DFT results

1. am-InGaZnO4, O atom (bonded to 2 Ga and 2 Zn; 3.80 Å from the defect) at an O vacancy (charge 0; the missing O was bonded to 1 In, 2 Ga and 1 Zn; nearest metals Ga at 1.5 Å, Ga at 1.7 Å, Zn at 2.2 Å, In at 2.4 Å and Ga at 3.5 Å): r²SCAN (remark: such values missed their lab check; a learned potential made the glass) ¹⁷O quadrupolar coupling constant C_Q -3.18 MHz, asymmetry parameter of the nuclear quadrupole interaction 0.83